Crystal; Space group; System; Theory; Longitudinal stiffness coefficient in the linear elastic regime [GPa]
orthorhombic TiSi2 (titanium disilicide); No. 70; C54 structure, b < a < c, uniaxial strain perpendicular to (010), in-plane lattice parameters fixed; DFT-r2SCAN; 338